{"formula": "Pd-Cu-Au-Zn compound PdCuAuZn", "sg": "F-43m", "case": "197Au Mössbauer parameters", "xc": "DFT-r2SCAN", "Mössbauer quadrupole splitting of gold [mm/s]": 0.00}
{"formula": "K3HoBi2Se6 (potassium holmium bismuth selenide)", "sg": "C2/m", "xc": "r2SCAN+rVV10", "V/N [Å³/atom]": 29.4}
{"formula": "Ba3Ti3O8 (barium titanium oxide)", "sg": "P-1", "xc": "r2SCAN+U", "distance between the nearest titanium and oxygen atoms [Å]": 1.85, "distance between the nearest barium and oxygen atoms [Å]": 2.80}
{"formula": "Ce-Ru-Pt compound Ce4RuPt3", "sg": "Pmm2", "xc": "DFT-r2SCAN", "total spin magnetic moment with spin-orbit coupling [μB per formula unit]": 2.63}
{"formula": "Ca2ScRh5Si2 (calcium scandium rhodium silicide)", "sg": "P4/mbm", "xc": "DFT-r2SCAN", "distance between the nearest rhodium and silicon atoms [Å]": 2.36, "distance between the nearest scandium and rhodium atoms [Å]": 2.81, "distance between the nearest calcium and silicon atoms [Å]": 2.87}
{"formula": "La4SnBiTe2 (lanthanum tin bismuth telluride)", "sg": "P2/m", "xc": "r2SCAN+rVV10", "orbital-resolved DOS at EF for Te 5s (eV⁻¹ per Te atom)": 0.002, "orbital-resolved DOS at EF for Te 5p (eV⁻¹ per Te atom)": 0.049}
{"formula": "CsYSiO4", "sg": "P21/m", "xc": "r2SCAN shifted to the HSE06 gap", "long-wavelength index of refraction": 1.69, "electronic contribution to the dielectric constant": 2.87, "real refractive index (589 nm)": 1.71, "long-wavelength Δn": 0.030, "birefringence at 589 nm": 0.031, "Abbe number": 57}
{"formula": "AgAuF3", "sg": "Pmmn", "xc": "DFT-HSE06", "calculated band gap [eV]": 1.91}
{"formula": "Ca-Cu-Ga compound Ca2CuGa", "sg": "P21/m", "xc": "DFT-r2SCAN", "spectral width of the hyperbolic regime [eV]": 0.00, "⟨ε2^inter⟩ (800–2500 nm)": 36}
{"formula": "Sc-Au-Zn compound Sc2Au4Zn5", "sg": "Fmmm", "xc": "DFT-r2SCAN", "absorptive part of the interband relative permittivity at 3 eV": 13, "absorptive part of the interband relative permittivity at 5 eV": 8.2}
{"formula": "ZrMn3Ni12", "sg": "P4/mmm", "xc": "DFT-r2SCAN", "net spin moment [μB per atom]": 1.02}
{"formula": "Mg-Ag-Zn compound Mg2Ag2Zn", "sg": "C2/m", "xc": "DFT-r2SCAN", "reflectance (λ = 450 nm) [%]": 76, "reflectance (λ = 550 nm) [%]": 68, "reflectance (λ = 633 nm) [%]": 66, "reflectance (λ = 650 nm) [%]": 66}